Computed values

RPBE+D3 predicts that gallium phosphide (R-3m, rhombohedral) has a formation enthalpy of -0.33 eV atom⁻¹. As measured, GaP (zincblende, F-43m) has a formation enthalpy of -100.4 kJ/mol (298.15 K).
SevenNet-l3i5 (machine-learned potential) gives orthorhombic perovskite cadmium metastannate a volume of 12.7 A^3/atom.
WC predicts that VZn3 (Pm-3m) (-3% biaxial strain in the (001) plane) (remark: without LO-TO splitting) has a highest Γ-point phonon frequency of 322 cm⁻¹.
DFT-PBEsol predicts that Cs2Pb2Cl3I3 (Pmm2, orthorhombic) (remark: doubtful: it includes the strain energy of another functional's geometry) has a formation enthalpy of -1.33 eV atom⁻¹.
DFT-PBEsol predicts that CsLaS2 (R-3m, rhombohedral) (biaxially strained by +3% in the (0001) plane, cell otherwise fixed) has an average nearest-neighbor distance ⟨dNN⟩ of 3.093 Å, a shortest Cs–X distance (X in the first shell) of 3.575 Å and a maximum first-shell Cs–neighbour separation r_max of 3.575 Å.
MACE-MPA-0 (machine-learned potential) gives scandium niobate (P21/c, monoclinic) a formation enthalpy of -3.04 eV atom⁻¹.
vdW-DF-C09 predicts that Ca2BiNbO6 (P4/mmm) has a density of states N(E) averaged over approximately EF ± 0.2 eV of 0.140 states/eV per atom.
PET-MAD-S 1.6 (machine-learned potential) predicts that a freestanding sheet of cadmium fluoride has an average in-plane Young's modulus of the sheet of 38.13 N/m.
DFT-PBEsol predicts that SiCoGe (P-62m, hexagonal) has a crystal density of 6.623 g/cm^3, an average nearest-neighbor distance ⟨dNN⟩ of 2.405 Å, a lattice parameter a of 6.316 Å, a unit-cell parameter c of 3.476 Å and a Si-site bond length averaged over the 15 nearest neighbours of 2.882 Å.
SevenNet-0 (machine-learned potential) gives MgZnHF3 (Cmcm, orthorhombic) a formation enthalpy of -2.08 eV atom⁻¹.
PET-OMAD-S (machine-learned potential) predicts that TaSiC2 (P63mc, hexagonal) has a VRH shear modulus G of 87.20 GPa, a Hill Young's modulus EH of 228.8 GPa, an elastic modulus C11 of 346.9 GPa, an elastic modulus C12 of 111.3 GPa, an elastic modulus C13 of 129.7 GPa and an elastic modulus C33 of 396.1 GPa.
DFT-PBE predicts that TiGeSi (F222, orthorhombic) (+1.5% [001] uniaxial strain) has a volume of 15.3 A^3/atom.